## Li3Al3Te2O12 in R3
r²SCAN results
density: 4.85 g/cm³
energy above competing phases: 62 meV/atom
cohesive energy: 4.91 eV/atom

## IrTeBr in P-3m1
r²SCAN+rVV10 results
density: 8.81 g/cm³
cohesive energy: 4.17 eV/atom

## KNi₂Te₃ in R3̄m, no. 166
r²SCAN results
density: 5.38 g/cm³
energy above competing phases: 24 meV/atom
cohesive energy: 3.27 eV/atom

## perovskite Ti₃AlC
r²SCAN results
density: 4.19 g/cm³
energy above competing phases: -15 meV/atom
cohesive energy: 5.72 eV/atom
states at Fermi level: 0.53 per eV per atom

## Li2As in Fm-3m
r²SCAN results
density: 2.69 g/cm³
energy above competing phases: 230 meV/atom
cohesive energy: 2.52 eV/atom
states at Fermi level: 0.71 per eV per atom

## Na₃Fe₂O₃N in P2₁, no. 4
r²SCAN results
density: 3.41 g/cm³
cohesive energy: 4.11 eV/atom

## Fe₃VO₆ in C2, no. 5
r²SCAN+U results
density: 4.79 g/cm³
energy above competing phases: 34 meV/atom

## LiTbO₂ in Pnma, no. 62
HSE06 results
density: 6.54 g/cm³
energy above competing phases: -3 meV/atom

## LiNbO3-type manganese(II) titanate
r²SCAN results
density: 4.70 g/cm³
energy above competing phases: 37 meV/atom
cohesive energy: 6.08 eV/atom
observed: density = 4.68 g/cm³ (LiNbO3 structure (MnTiO3-II))

## Li4PbO4 in Cmcm
GGA-PBEsol results
density: 5.07 g/cm³
observed: density = 4.98 g/cm³ (orthorhombic)

## CsAgCl₂ in I4̄2d, no. 122
r²SCAN results
density: 4.10 g/cm³
energy above competing phases: 36 meV/atom

## NaBaFeIrO₆ in R3, no. 146
r²SCAN+U results
density: 6.84 g/cm³
energy above competing phases: 41 meV/atom

## LaCuP in P6₃/mmc, no. 194
LDA results
density: 6.85 g/cm³
states at Fermi level: 0.90 per eV per atom

## CsTlSr₂Cl₆ in I4/mmm, no. 139
r²SCAN results
density: 4.06 g/cm³
cohesive energy: 3.73 eV/atom

## Rb₂UCl₄F₂ in C2/m, no. 12
r²SCAN+U results
density: 3.69 g/cm³

## double perovskite Ca₂InNbO₆
GGA-PBE results
density: 4.97 g/cm³
energy above competing phases: 6 meV/atom
cohesive energy: 5.80 eV/atom

## MnSbOF₃ in P1̄, no. 2
r²SCAN+rVV10 results
density: 4.63 g/cm³
cohesive energy: 4.30 eV/atom

## Gd₃Pt₄Se in P4/mmm, no. 123
r²SCAN results
density: 12.97 g/cm³
energy above competing phases: 35 meV/atom
cohesive energy: 6.01 eV/atom
states at Fermi level: 0.28 per eV per atom

## YMoBO₆ in P2₁, no. 4
r²SCAN+rVV10 results
density: 4.74 g/cm³
cohesive energy: 6.58 eV/atom

## Os₂MnSn in Fm3̄m, no. 225
r²SCAN results
density: 15.23 g/cm³
cohesive energy: 5.53 eV/atom
states at Fermi level: 0.64 per eV per atom

## Rb₂NiO₃ in Cmcm, no. 63
r²SCAN results
density: 3.92 g/cm³
cohesive energy: 3.65 eV/atom

## Cu₂TlSb₂ in I4/mmm, no. 139
r²SCAN+rVV10 results
density: 8.52 g/cm³
cohesive energy: 3.19 eV/atom
states at Fermi level: 0.30 per eV per atom

## Al₂Si₂O₇ in P3̄1m, no. 162
r²SCAN results
density: 3.01 g/cm³
energy above competing phases: 23 meV/atom
cohesive energy: 6.44 eV/atom
observed: Al2Si2O7 (metakaolinite): density = 2.6 g/cm³ (298 K)

## Li3Ba2Ca in P63/mmc
r²SCAN results
density: 2.29 g/cm³
cohesive energy: 1.79 eV/atom
states at Fermi level: 0.941 per eV per atom